Computed values

At the TASK on r2SCAN geometries level, Ta-doped β-Ga2O3 (C2/m, 2.5% of Ga sites substituted, 9.5×10²⁰ cm⁻³) (periodically repeated neutral dopants, site with 6 O neighbors and point symmetry m, r2SCAN lattice constants of the pristine host, no SOC) (remark: not checked against measurements) shows a computed Eg (undoped host) of 4.059 eV.
According to TASK on r2SCAN geometries, GaN (P63mc) with Sn on 6.25% of the N sites (2.7×10²¹ cm⁻³) (periodic array of neutral dopants, at the undoped r2SCAN lattice, no spin-orbit coupling) (remark: not checked against measurements) has a computed Eg (undoped host) of 2.987 eV.